Calculated properties

amorphous In-Ga-Zn-O (In:Ga:Zn = 2:1:2), O atom (bonded to 2 In and 1 Zn; 2.52 Å from the defect) at an O vacancy holding one H (charge -1; as H on metal; the missing O was bonded to 3 In and 1 Ga; nearest metals Ga at 1.8 Å, In at 2.2 Å, In at 2.4 Å, In at 2.5 Å and Ga at 3.4 Å) by DFT-r2SCAN (remark: such values missed their lab check; a learned potential made the glass; it may ionize in a larger cell; metals trap two of the electrons, and in HSE06 such forms are almost never as stable as charge +1) => electric quadrupole coupling constant C_Q of the O-17 nucleus 4.36 MHz, asymmetry ηQ of the quadrupole coupling tensor 0.07
exchange reaction Ga(C₂H₅)₃(g) + In(CH₃)₃(g) → Ga(C₂H₅)₂(CH₃)(g) + In(C₂H₅)(CH₃)₂(g) by PW6B95-D3(BJ)//ωB97X-D3(BJ) (remark: not checked against measurements) => H(products) − H(reactants) at 298 K 0.5 kJ mol⁻¹
solid V(C13H19)2 (C13H19 has SMILES C=C(C)[CH-]C1=CCC2CC1C2(C)C), molecular crystal, space group P212121, 8 formula units per primitive cell by rev-vdW-DF2 (remark: this method missed its lab check on differences between like compounds; this functional's sublimation energies depend on the pseudopotentials) => sublimation energy at 0 K without ZPE 136.6 kJ mol⁻¹, enthalpy of sublimation at 298 K, estimated as the static sublimation energy minus 2RT 131.6 kJ mol⁻¹, E_coh (relative to isolated molecules at the in-crystal geometry) 140.6 kJ mol⁻¹, negative of the intramolecular strain energy in the crystal -4.0 kJ mol⁻¹
cubic tungsten mononitride (Pm3̄m), iridium substituting for tungsten (Ir_W), rich limits set by the pure elements or spontaneous vacancies, ignoring other compounds by RPBE on r2SCAN geometries (remark: not checked against measurements) => heat of solution of bulk iridium at the W-rich limit 2.13 eV, heat of solution of bulk iridium at the N-rich limit 1.65 eV
amorphous Ga-Zn oxide (Ga:Zn = 1:2), Zn atom (bonded to 4 O; 2.75 Å from the defect) at interstitial H (charge -1; as H on metal; nearest metals Zn at 1.7 Å, Ga at 1.7 Å, Ga at 2.7 Å, Zn at 2.8 Å and Zn at 3.1 Å) by DFT-r2SCAN (remark: such values missed their lab check; a learned potential made the glass; usually not the lowest form at this charge) => C_Q(⁶⁷Zn) -19.9 MHz, asymmetry ηQ of the quadrupole coupling tensor 0.72
wurtzite-phase Al₀.₈₆B₀.₁₄N(0001) film with top and bottom MoSi₂(110) electrodes shorted together, 8 cation planes thick, ordered alloy with zigzag chains of the rarer cation, tetragonal MoSi2 strained to fit the film, abrupt single-domain model by TASK on r2SCAN+rVV10 geometries (remark: the same calculation in HSE06 missed its lab check; an electrode reconstructed) => φBn at the interface where P points from the electrode into the film 3.67 eV, conduction-band offset from the electrode Fermi level (P toward the interface) 3.25 eV, EF − EV at the interface that the polarisation points away from 2.43 eV, depth of the valence-band maximum below the electrode Fermi level (P toward the interface) 2.86 eV
rutile titania (P4₂/mnm), copper substituting for titanium (Cu_Ti), net spin 2 μB at charge -1 and 1 μB at charge -2 by HISS (remark: depends on the cell's size; from an extrapolated curve; such barriers missed their lab check, and real ones can be far lower) => classical electron trapping barrier from configuration-coordinate potential energy curves, defect charge -1 before capture 1.60 eV
orthorhombic MgZnO₂ (Pmc2₁), carbon substituting for oxygen (C_O), an ordered alloy, on the 2a site with 2 Mg + 2 Zn neighbours at a mean 1.98 Å by r2SCAN with HSE06 band edges (remark: the host's gap may be too narrow) => trap level Et − Ev (+2/0) 1.92 eV, trap depth Ec − Et (+2/0) 1.95 eV, trap level Et − Ev (0/−1) 3.22 eV, trap depth Ec − Et (0/−1) 0.64 eV
Si-C bond scission of SiF₃-CH₂OH by water in aqueous solution (cluster model of an as-made or plasma-exposed low-k film), 3 further explicit waters, in pure water, an alternative to the lowest path found, associative path by ωB97M-V/C-PCM//B3LYP-D4 (remark: this method missed its lab check) => Gibbs free energy of activation ΔG‡ at 25 °C for the greatest climb from the reactants or any previously reached minimum 144.6 kJ mol⁻¹
Mg substituting for Mo in amorphous Mo₂C, mean over sites by DFT-r2SCAN (remark: not checked against measurements; a learned potential made the glass; only 2 sites gave a value; sites were chosen for an easy hop of the host's atom) => vacancy binding energy, Eb, with a neighbouring Mo vacancy (positive if attractive) 0.49 eV, ΔE‡ for the hop into a neighboring Mo vacancy 0.24 eV, vacancy-hop activation energy relative to Mo self-diffusion (migration barrier difference minus binding energy) -1.41 eV
BH₃* → BH₂* + H* on Mo(321) already carrying 6.3 × 10¹⁴ I adatoms/cm², 1.11 nm² cell by harmonic transition-state theory on rev-vdW-DF2 (remark: this method missed its lab check on clean surfaces' barriers) => 200 °C forward rate constant, log10(k/s⁻¹) 11.9, 300 °C forward rate constant, log10(k/s⁻¹) 12.1, 400 °C forward rate constant, log10(k/s⁻¹) 12.3, log10 of the reverse rate constant in s⁻¹ at 300 °C, per site at unit coverages 7.0
O₂ on the fluorinated (001) surface of monoclinic ZrO₂ carrying 7.5 bridging F atoms per nm², coverage 0.93 per nm², intact by HSE06-D3//r2SCAN+rVV10 (remark: not checked against measurements) => adsorption energy (negative if bound) -0.18 eV
single Co adatom on the Cu(111) surface whose outermost layer is one-quarter Pt by transition-state theory on r2SCAN+rVV10 (remark: not checked against measurements; the added element's arrangement is assumed) => hopping rate per path in the easiest direction at 25 °C 2.4e+09 s⁻¹, hopping rate per path in the easiest direction at 100 °C 9.8e+09 s⁻¹, hopping rate per path in the easiest direction at 250 °C 4.8e+10 s⁻¹, hopping rate per path in the easiest direction at 400 °C 1.2e+11 s⁻¹
N₂O(a) → NO(a) + N(a) on Ru(0001) precovered with 2.9 trimethylenemethane/nm², 1.02 nm² cell, tmm: trimethylenemethane by harmonic transition-state theory on r2SCAN+rVV10//rev-vdW-DF2 (remark: the same calculation in rev-vdW-DF2 missed its lab check on clean surfaces' barriers) => 200 °C forward rate constant, log10(k/s⁻¹) 10.4, 300 °C forward rate constant, log10(k/s⁻¹) 10.9, 400 °C forward rate constant, log10(k/s⁻¹) 11.2, log10 of the reverse rate constant in s⁻¹ at 300 °C, per site at unit coverages -7.4, log10 of the reactive sticking coefficient at 300 °C, neglecting site blocking by the layer 0.0
As dangling bond (backed by two Ga and one In) with O in place of the As near the interface of Al2O3 on In0.5Ga0.5As(110), 1.0 Å into the In0.5Ga0.5As from interface 2, the lower (110) face of In0.5Ga0.5As against Al2O3 by DFT-HSE06 (remark: one site in one model; shallow levels aren't counted; the defect moves or rebonds away from this site; a nearby site is lower; a lower state of another sort isn't counted; includes a wider rearrangement of the stack) => stable defect charge at EF − EV = 0, with EV that of In₀.₅Ga₀.₅As 0.00 e, stable defect charge state at EF = EC of In₀.₅Ga₀.₅As -2 e
gas-phase ion-pair formation e⁻ + IrCp(NCMe) → IrCp⁻ + MeCN⁺ + e⁻, NCMe: acetonitrile by B2GP-PLYP-D3(BJ)//ωB97X-D3(BJ) (remark: not checked against measurements) => thermochemical threshold at 0 K 14.19 eV